Ba5Al5Pb [P-6m2] was studied in DFT-r2SCAN, where its rms group velocity of electrons at the Fermi energy equals 4.86 10⁵ m/s.
L12 TiIr3 [Pm-3m] was studied in DFT-r2SCAN, where its rms group velocity of electrons at the Fermi energy equals 5.28 10⁵ m/s, its a-axis plasma energy ħω_p equals 5.88 eV, its intraband plasma frequency for b-axis polarisation equals 5.88 eV and its c-axis plasma energy ħω_p equals 5.88 eV.